First-principles data

| Compound | Space group | Case | Theory | Remark | Isotropic HFCC of ²⁹Si [MHz] | Anisotropic ²⁹Si hyperfine constant b (A∥ = a + 2b) [MHz] |
|---|---|---|---|---|---|---|
| 4H-SiC | P63mc | Be on C's site, 4H polytype, charge -1, spin 1/2, on the quasi-cubic site of C, about Cs symmetry, nucleus: Si with 3 C at 1.90 to 1.91 Å and 1 Be at 1.97 Å, 1.97 Å from the atom with the most spin, mean of 2 alike | DD-PBE0 on HSE06 geometries | the isotropic part lacks core polarization | 24.0 | 0.68 |